{"formula": "amorphous GaZnO_x (Ga/Zn = 2/1)", "case": "Zn atom (neighbours O at 1.93, 1.95, 1.99 and 2.01 Å; nearest metal Zn at 2.86 Å; 4.47 Å from the defect) at an O vacancy holding two H (charge +1; as two H on metals; the missing O was bonded to 2 Ga and 1 Zn; nearest metals Zn at 1.8 Å, Ga at 1.9 Å, Ga at 2.2 Å, Ga at 3.0 Å and Ga at 3.3 Å)", "xc": "HSE06 on r2SCAN geometries", "remark": "a learned potential made the glass; the structure isn't a minimum in HSE06; the isotropic part lacks core polarization; this form is never the stable one in HSE06", "A_iso(⁶⁷Zn) [MHz]": -3.6, "⁶⁷Zn hyperfine coupling Axx (smallest-magnitude principal value) [MHz]": -1.5, "⁶⁷Zn HFC tensor principal value of intermediate magnitude [MHz]": -4.1, "⁶⁷Zn hyperfine tensor eigenvalue of greatest magnitude [MHz]": -5.0}
{"formula": "amorphous GaZnO_x (Ga/Zn = 1/2)", "case": "Zn atom (neighbours O at 1.87, 1.96, 2.02 and 2.05 Å; nearest metal Zn at 2.76 Å; 4.53 Å from the defect) at an O vacancy (charge +1; the missing O was bonded to 1 Ga and 3 Zn; nearest metals Zn at 1.6 Å, Zn at 1.9 Å, Zn at 2.2 Å, Ga at 3.2 Å and Zn at 3.2 Å)", "xc": "HSE06 on r2SCAN geometries", "remark": "not checked against measurements; a learned potential made the glass; the isotropic part lacks core polarization; this form is never the stable one in HSE06", "A_iso(⁶⁷Zn) [MHz]": 18.0, "⁶⁷Zn hyperfine coupling Axx (smallest-magnitude principal value) [MHz]": 17.3, "⁶⁷Zn HFC tensor principal value of intermediate magnitude [MHz]": 17.5, "⁶⁷Zn hyperfine tensor eigenvalue of greatest magnitude [MHz]": 19.2}